Simulation summary

amorphous InGaZnO4 of low density (5.53 g/cm³), O atom (bonded to 1 In, 1 Ga and 2 Zn; 3.40 Å from the defect) at interstitial H (charge +1; as a hydroxyl; nearest metals In at 2.6 Å, In at 2.7 Å, Zn at 2.8 Å, Zn at 3.0 Å and In at 3.1 Å) by HSE06 on r2SCAN geometries (remark: such values missed their lab check; a learned potential made the glass) => ¹⁷O QCC (C_Q) -1.81 MHz
amorphous In-Ga-Zn oxide (In:Ga:Zn = 1:1:4), O atom (bonded to 4 Zn at 1.93 to 2.04 Å), defect-free, quenched sample 4 by HSE06 on r2SCAN geometries (remark: such values missed their lab check; a learned potential made the glass; the sign means little, as η is near 1) => ¹⁷O QCC (C_Q) 2.21 MHz
amorphous In-Ga-Zn oxide (In:Ga:Zn = 4:2:3), O atom (bonded to 2 In and 2 Zn; 2.46 Å from the defect) at an O vacancy holding one H (charge -1; as H on metal; the missing O was bonded to 2 In and 1 Zn; nearest metals In at 1.7 Å, In at 2.1 Å, Zn at 2.1 Å, In at 3.4 Å and In at 3.5 Å) by r2SCAN (remark: such values missed their lab check; a learned potential made the glass; metals trap two of the electrons, and in HSE06 such forms are almost never as stable as charge +1) => ¹⁷O QCC (C_Q) 3.03 MHz, electric field gradient asymmetry parameter 0.55
amorphous oxide of In and Zn in the atomic ratio 1:1, O atom (bonded to 4 In at 2.11 to 2.18 Å), defect-free, melt-quenched sample 2 by HSE06 on r2SCAN geometries (remark: such values missed their lab check; a learned potential made the glass; the sign means little, as η is near 1) => ¹⁷O QCC (C_Q) -1.40 MHz
a-In–Ga–Zn–O with cation ratio In:Ga:Zn = 3:1:2, O atom (bonded to 2 In and 2 Zn; 3.90 Å from the defect) at an O vacancy (charge 0; the missing O was bonded to 1 In and 3 Zn; nearest metals In at 1.7 Å, Zn at 2.0 Å, Zn at 2.3 Å, Zn at 2.5 Å and Zn at 3.4 Å) by r2SCAN (remark: such values missed their lab check; a learned potential made the glass; it may ionize in a larger cell) => ¹⁷O QCC (C_Q) 3.08 MHz, electric field gradient asymmetry parameter 0.81
a-In–Ga–Zn–O with cation ratio In:Ga:Zn = 1:1:2, O atom (neighbours Ga at 1.89 Å (which has 3 O), Zn at 1.98 Å (4 O), Zn at 2.07 Å (4 O), In at 2.27 Å (6 O); 2.43 Å from the defect) at an O vacancy (charge 0; the missing O was bonded to 2 Ga and 1 Zn; nearest metals Ga at 1.4 Å, Ga at 1.4 Å, Zn at 2.1 Å, In at 3.1 Å and Zn at 3.2 Å) by HSE06 on r2SCAN geometries (remark: such values missed their lab check; a learned potential made the glass) => ¹⁷O QCC (C_Q) -2.63 MHz, electric field gradient asymmetry parameter 0.85
amorphous oxide of In and Zn in the atomic ratio 1:3, O atom (bonded to 2 In and 2 Zn; 3.18 Å from the defect) at an O vacancy holding one H (charge +1; as H on metal; the missing O was bonded to 2 In and 2 Zn; nearest metals Zn at 1.8 Å, In at 2.2 Å, In at 2.4 Å, Zn at 2.6 Å and Zn at 3.0 Å) by r2SCAN (remark: such values missed their lab check; a learned potential made the glass; the sign means little, as η is near 1) => ¹⁷O QCC (C_Q) -3.05 MHz, electric field gradient asymmetry parameter 0.91
amorphous In-Ga-Zn oxide (In:Ga:Zn = 2:1:1), O atom (bonded to 1 Ga and 3 Zn at 1.88 to 2.09 Å), defect-free, quenched sample 3 by r2SCAN with semicore states (remark: such values missed their lab check; a learned potential made the glass) => ¹⁷O QCC (C_Q) 3.71 MHz
a-In–Ga–Zn–O with cation ratio In:Ga:Zn = 2:2:1, O atom (bonded to 2 In and 1 Ga; 3.04 Å from the defect) at interstitial H (charge +1; as a hydroxyl; nearest metals Ga at 2.5 Å, Zn at 2.6 Å, In at 2.8 Å, In at 2.8 Å and In at 3.0 Å) by r2SCAN (remark: such values missed their lab check; a learned potential made the glass) => ¹⁷O QCC (C_Q) 5.62 MHz, electric field gradient asymmetry parameter 0.67
a-In–Ga–Zn–O with cation ratio In:Ga:Zn = 1:3:6, O atom (bonded to 4 Zn; 3.02 Å from the defect) at an O vacancy holding one H (charge -1; as H on metal; the missing O was bonded to 1 In, 1 Ga and 2 Zn; nearest metals Ga at 1.9 Å, Zn at 2.0 Å, Zn at 2.3 Å, In at 2.9 Å and Zn at 3.5 Å) by r2SCAN (remark: such values missed their lab check; a learned potential made the glass; it may ionize in a larger cell; metals trap two of the electrons, and in HSE06 such forms are almost never as stable as charge +1) => ¹⁷O QCC (C_Q) 1.51 MHz, electric field gradient asymmetry parameter 0.65
amorphous oxide of Ga and Zn in the atomic ratio 1:1, O atom (bonded to 1 Ga and 3 Zn; 3.82 Å from the defect) at an O vacancy holding one H (charge -1; as H on metal; the missing O was bonded to 2 Ga and 2 Zn; nearest metals Ga at 1.5 Å, Ga at 1.6 Å, Zn at 1.9 Å, Zn at 2.4 Å and Zn at 2.9 Å) by HSE06 on r2SCAN geometries (remark: such values missed their lab check; a learned potential made the glass; metals trap two of the electrons, and in HSE06 such forms are almost never as stable as charge +1) => ¹⁷O QCC (C_Q) -3.85 MHz
a-In–Ga–Zn–O with cation ratio In:Ga:Zn = 5:1:3, O atom (of a hydroxyl; neighbours Zn at 2.07 Å (which has 4 O), In at 2.19 Å (6 O), In at 2.29 Å (6 O); H at 0.987 Å; 0.99 Å from the defect) at interstitial H (charge -1; as a hydroxyl; nearest metals Zn at 2.4 Å, Zn at 2.4 Å, In at 2.7 Å, In at 2.7 Å and Ga at 2.7 Å) by LAK on r2SCAN geometries (remark: such values missed their lab check; a learned potential made the glass; it may ionize in a larger cell; metals trap two of the electrons, and in HSE06 such forms are almost never as stable as charge +1) => ¹⁷O QCC (C_Q) -5.03 MHz, electric field gradient asymmetry parameter 0.49
amorphous oxide of In and Ga in the atomic ratio 1:2, O atom (bonded to 1 In and 2 Ga at 1.82 to 2.12 Å), defect-free, melt-quenched sample 2 by HSE06 on r2SCAN geometries (remark: such values missed their lab check; a learned potential made the glass) => ¹⁷O QCC (C_Q) 5.30 MHz
amorphous oxide of In and Zn in the atomic ratio 1:2, O atom (bonded to 3 In and 1 Zn; 3.71 Å from the defect) at an O vacancy (charge +2; the missing O was bonded to 4 In; nearest metals In at 2.4 Å, In at 2.4 Å, In at 2.5 Å, In at 2.7 Å and Zn at 3.0 Å) by HSE06 on r2SCAN geometries (remark: such values missed their lab check; a learned potential made the glass; the structure isn't a minimum in HSE06) => ¹⁷O QCC (C_Q) 2.67 MHz
amorphous oxide of In and Ga in the atomic ratio 2:1, O atom (bonded to 2 In and 2 Ga at 1.82 to 2.22 Å), defect-free, melt-quenched sample 2 by r2SCAN (remark: such values missed their lab check; a learned potential made the glass) => ¹⁷O QCC (C_Q) -2.54 MHz, electric field gradient asymmetry parameter 0.19
a-In–Ga–Zn–O with cation ratio In:Ga:Zn = 4:1:1, O atom (bonded to 4 In; 3.15 Å from the defect) at an O vacancy (charge 0; the missing O was bonded to 2 In, 1 Ga and 1 Zn; nearest metals Ga at 1.3 Å, In at 2.0 Å, In at 2.4 Å, Zn at 2.5 Å and In at 3.5 Å) by r2SCAN (remark: such values missed their lab check; a learned potential made the glass) => ¹⁷O QCC (C_Q) -2.41 MHz, electric field gradient asymmetry parameter 0.84
amorphous oxide of Ga and Zn in the atomic ratio 1:5, O atom (bonded to 1 Ga and 3 Zn at 1.89 to 2.06 Å), defect-free, melt-quenched sample 2 by HSE06 on r2SCAN geometries (remark: such values missed their lab check; a learned potential made the glass) => ¹⁷O QCC (C_Q) 2.28 MHz
a-In–Ga–Zn–O with cation ratio In:Ga:Zn = 1:4:1, O atom (bonded to 2 Ga and 1 Zn at 1.83 to 1.90 Å), defect-free, melt-quenched sample 1 by r2SCAN (remark: such values missed their lab check; a learned potential made the glass; the sign means little, as η is near 1) => ¹⁷O QCC (C_Q) 4.84 MHz, electric field gradient asymmetry parameter 1
amorphous In-Ga-Zn oxide (In:Ga:Zn = 1:3:2), O atom (bonded to 3 Ga at 1.84 to 1.88 Å), defect-free, quenched sample 7 by HSE06 on r2SCAN geometries (remark: such values missed their lab check; a learned potential made the glass) => ¹⁷O QCC (C_Q) 6.27 MHz
a-In–Ga–Zn–O with cation ratio In:Ga:Zn = 3:1:1, O atom (bonded to 3 In and 1 Zn at 1.93 to 2.37 Å), defect-free, melt-quenched sample 2 by LAK on r2SCAN geometries (remark: such values missed their lab check; a learned potential made the glass) => ¹⁷O QCC (C_Q) 1.63 MHz